First-principles data

IrNiO4 (I41md), (1 1 0) surface, 6.6 Å film / DFT (LDA) / near-Fermi-level density of states (DOS, window half-width ≈ 0.2 eV) 0.792 states/eV per atom / max. atomic spin moment ms 0.004 μ_B
CaNbBi2O8 (Cmmm), (1 0 0) surface, 10.4 Å film / DFT-r2SCAN / near-Fermi-level density of states (DOS, window half-width ≈ 0.2 eV) 0.121 states/eV per atom
Na2TiNi2S4 (C2/m) / DFT-PBEsol / near-Fermi-level density of states (DOS, window half-width ≈ 0.2 eV) 0.643 states/eV per atom / Voigt–Reuss–Hill shear modulus 29.36 GPa / E_Hill 76.14 GPa / Poisson's ratio from the Hill-averaged bulk and shear moduli 0.297 / longitudinal wave speed cL in a polycrystal 5.144 km/s / isotropic aggregate VS 2.766 km/s
Cr3Fe3GeAs2 (P-62m), (10-10) surface, 15.3 Å film / HISS / near-Fermi-level density of states (DOS, window half-width ≈ 0.2 eV) 0.128 states/eV per atom / spin polarization near EF 58.66 % / max. atomic spin moment ms 3.649 μ_B